When the etch step (*Ge)2(*SiCl)SiCl + HCl(g) → (*Ge)(*SiCl)SiCl2 + *GeH (HCl breaking the Si-Ge back bond; Ge in place of two of the site's Si neighbours) on (100) silicon with a 2×1 dimer reconstruction and every dimer atom singly Cl-terminated (1.18 nm² cell) is calculated with r2SCAN+rVV10 (remark: not checked against measurements), the adsorption energy before reaction (negative if bound) is -0.17 eV and the reaction energy (from the separated reactants to the product) is 0.25 eV.
When the etch step (*O)3SiF + CHF3(g) → (*O)2SiF2 + *OCHF2 (CHF3 breaking the Si-O back bond) on α-cristobalite SiO2(101) with 4.9 F per nm² (1.63 nm² cell) is calculated with HSE06-D3(BJ)//r2SCAN+rVV10 (remark: not checked against measurements), the adsorption energy before reaction (negative if bound) is -0.18 eV, the reaction energy (from the separated reactants to the product) is 0.62 eV and the reaction energy (from the separated reactants to the product, at the best site found) is 0.52 eV.